With DFT (r2SCAN), we obtain for the YTaAl (100) surface (space group P4/nmm) (slab thickness = 4.1 Å) an average DOS within approximately ±0.2 eV of the Fermi level of 0.856 states/eV per atom.

With HSE12s, we obtain for the (110) surface of RuRhAlSi (space group F-43m) (4.2 Å film) (remark: doubtful) an average DOS within approximately ±0.2 eV of the Fermi level of 0.393 states/eV per atom.

With PBEsol+SOC, we obtain for the UAl3 (111) surface (space group Pm-3m) (slab thickness = 4.9 Å) (remark: not the ground state) an average DOS within approximately ±0.2 eV of the Fermi level of 1.790 states/eV per atom, a maximum site-projected spin moment of 1.816 μB and a largest single-atom μ_orb (magnitude) of 1.910 μB.

With DFT-PBEsol, we obtain for the (010) surface of Ti2WCu4Al (space group P21/m) (6.7 Å film) an average DOS within approximately ±0.2 eV of the Fermi level of 0.758 states/eV per atom.

Calculations on Nb6CN2 (space group P-31m) with DFT (r2SCAN) yield an average DOS within approximately ±0.2 eV of the Fermi level of 0.336 states/eV per atom.

Calculations on the Hf2PtSi2 (100) surface (space group P4/mbm) (slab thickness = 9.5 Å) with r2SCAN+SOC yield an average DOS within approximately ±0.2 eV of the Fermi level of 0.387 states/eV per atom.

Calculations on a (110) film of Sc2RuIr (about 9 Å thick, with Co for the outermost Ir) with hybrid DFT (HSE06) yield an average DOS within approximately ±0.2 eV of the Fermi level of 0.430 states/eV per atom, a spin polarisation near the Fermi level of -6.97 % and a maximum site-projected spin moment of 1.757 μB.

Calculations on the (010) surface of Y2RhSn (space group P21/m) (5.8 Å film) with hybrid DFT (HSE06) yield an average DOS within approximately ±0.2 eV of the Fermi level of 0.476 states/eV per atom.

Calculations on Zr4GaPN2 (space group P-6m2) with DFT (LDA) yield an average DOS within approximately ±0.2 eV of the Fermi level of 0.298 states/eV per atom.

With DFT (r2SCAN), we obtain for the ZrTiB4 (11-20) surface (space group P6/mmm) (slab thickness = 6.2 Å) an average DOS within approximately ±0.2 eV of the Fermi level of 0.391 states/eV per atom.

With HSE06+D3(BJ), we obtain for a two-dimensional structure of TaPt2S2Se4 (space group Cm) (layer count 2) an average DOS within approximately ±0.2 eV of the Fermi level of 0.301 states/eV per atom.

Calculations on Ru2PtGa3 (space group Cmmm) with WC yield an average DOS within approximately ±0.2 eV of the Fermi level of 0.239 states/eV per atom.

With DFT (r2SCAN), we obtain for the (110) surface of MgZrPdCu (space group F-43m) (6.8 Å film) (remark: doubtful) an average DOS within approximately ±0.2 eV of the Fermi level of 0.573 states/eV per atom.

Calculations on the Fe4Pt3Ni (110) surface (space group P4/mmm) (slab thickness = 3.8 Å) with HSEsol (remark: doubtful: the cells may be in different spin or electronic states, so their differences needn't come from the stated change) yield an average DOS within approximately ±0.2 eV of the Fermi level of 0.337 states/eV per atom, a spin polarisation near the Fermi level of -17.15 % and a maximum site-projected spin moment of 3.565 μB.

Calculations on a (0001)-oriented slab of Ti6Bi2N (thickness t ≈ 14 Å (ordered-cell indices), Sc substitution at the outermost Bi sites) with BEEF-vdW (remark: doubtful: the cells may be in different spin or electronic states, so their differences needn't come from the stated change) yield an average DOS within approximately ±0.2 eV of the Fermi level of 1.317 states/eV per atom.

With r2SCAN+rVV10, we obtain for a two-dimensional structure of HfTaS2Se2 (space group Cm) (layer count 2) an average DOS within approximately ±0.2 eV of the Fermi level of 0.370 states/eV per atom.

Calculations on the Hf2NbVN4 (010) surface (space group Cm) (slab thickness = 4.7 Å) with DFT-PBEsol yield an average DOS within approximately ±0.2 eV of the Fermi level of 0.650 states/eV per atom.

With GAM, we obtain for the Ca4IrZn (001) surface (space group C2/c) (slab thickness = 11.0 Å) an average DOS within approximately ±0.2 eV of the Fermi level of 0.771 states/eV per atom.

Calculations on Sc2HfRu3 (space group P4/mmm) with hybrid DFT (HSE06) yield an average DOS within approximately ±0.2 eV of the Fermi level of 0.413 states/eV per atom.

With DFT (r2SCAN), we obtain for a sheet of 1T-HfTe2 (space group P-3m1) (3 layers) an average DOS within approximately ±0.2 eV of the Fermi level of 0.160 states/eV per atom.

With HLE17, we obtain for Ag3Sn4 (space group C2/m) an average DOS within approximately ±0.2 eV of the Fermi level of 0.393 states/eV per atom.

With DFT-PBEsol, we obtain for the Ti3Au4 (100) surface (space group I4/mmm) (slab thickness = 8.4 Å) an average DOS within approximately ±0.2 eV of the Fermi level of 1.004 states/eV per atom, a spin polarisation near the Fermi level of 16.16 % and a maximum site-projected spin moment of 1.084 μB.

With AM05, we obtain for a (110)-oriented slab of ZrNi2Ga (slab thickness of about 8 Å) an average DOS within approximately ±0.2 eV of the Fermi level of 0.598 states/eV per atom.

With DFT (r2SCAN), we obtain for the (11-20) surface of VFeSb (space group P63/mmc) (4.3 Å film) (remark: doubtful) an average DOS within approximately ±0.2 eV of the Fermi level of 0.514 states/eV per atom, a spin polarisation near the Fermi level of -20.84 % and a maximum site-projected spin moment of 2.864 μB.